Calculated properties

Formula & Symmetry & Functional & Remark & Dissociative adsorption barrier of gas-phase CO (RPBE) [eV] \\
\hline
(010)-oriented Al3 La2 Si1 surface & Pmm2, No. 25 & RPBE & on the La side of (010), with the saddle 1.22 eV below the gas & 0.00 \\